DFT results

chlorine substituting for oxygen in amorphous indium gallium zinc oxide (In:Ga:Zn = 1:3:6), on the site of a host O formerly bound to Zn (1.93 Å), Zn (1.98 Å), Zn (2.00 Å) and Zn (2.11 Å) by r2SCAN meta-GGA (remark: a learned potential made the glass; not checked against measurements; one site in one model) => Fermi level, counted upwards from the conduction band minimum, at which the ion takes two electrons and parts into a neutral O vacancy and a distant ion (charge +1) 0.73 eV
fluorine substituting for oxygen in amorphous indium gallium zinc oxide (In:Ga:Zn = 3:1:2), site-averaged by HSE06 (relaxed in HSE06) (remark: a learned potential made the glass; not checked against measurements; the sites that gave a value needn't be typical; some of the neutral vacancies are shallow in r2SCAN, and may ionise in a larger cell) => Fermi level, counted upwards from the conduction band minimum, at which the ion takes two electrons and parts into a neutral O vacancy and a distant ion (charge +1) 0.57 eV